First-principles data

1. RbCr₅S₈ (C2/m, no. 12): hybrid DFT (HSE06) computed band gap 2.04 eV
2. Zr₅SnGe₂ (I4/mcm, no. 140): DFT (r2SCAN) average volume per atom 20.8 Å3/atom
3. TbFeSi (P4/nmm, no. 129): DFT (r2SCAN) incompressibility 93 GPa
4. Zr₆P₂N (C2/m, no. 12): DFT (r2SCAN) average Bader volume per Zr atom 17.3 Å³, average Bader volume per P atom 22.4 Å³, average Bader volume per N atom 12.4 Å³
5. Sr₃Si₄ (P4₂/mnm, no. 136): DFT (r2SCAN) ab-plane hole mass 1.5 m_0, hole mass parallel to the c-axis 1.1 m_0
6. LiSrNb2O6F (I-4m2): DFT (r2SCAN) in-plane electron effective mass m*ab 0.38 m_0
7. Cr₅NiRh₆ (Immm, no. 71): DFT (r2SCAN) EFG Vzz (Ni) 1.32 ×10²¹ V/m², asymmetry parameter η of the Ni EFG tensor 0.77, Ni quadrupolar coupling constant CQ (absolute value) 5.17 MHz, max. NQR freq. (Ni) 2.83 MHz
8. In₂NbCl₄F₂ (C2/m, no. 12): r²SCAN+rVV10 hole mass 4° off the a-axis 1.6 m_0, hole effective mass along b 3.0 m_0, mh* (4° from c*) 14 m_0
9. Sb₂TeBr (R3̄m, no. 166): r²SCAN+rVV10 energy spacing of the two uppermost valence bands 0.36 eV
10. C₁₈H₁₆FNO (P2₁, no. 4): r²SCAN + spin-orbit coupling valence-band spin splitting 0.00 meV, conduction-band spin splitting 0.00 meV
11. Sc₆SeO₁₂ (R3̄, no. 148): DFT (r2SCAN) average volume per atom 10.9 Å3/atom
12. YAuSi (Pmmm, no. 47): DFT (r2SCAN) 4d orbital population per Y atom (occupied states) 2.1, centre of gravity of the occupied Y 4d states with respect to the Fermi energy -2.80 eV, 5d orbital population per Au atom (occupied states) 9.5, centre of gravity of the occupied Au 5d states with respect to the Fermi energy -5.55 eV, 3p orbital population per Si atom (occupied states) 3.2, centre of gravity of the occupied Si 3p states with respect to the Fermi energy -3.38 eV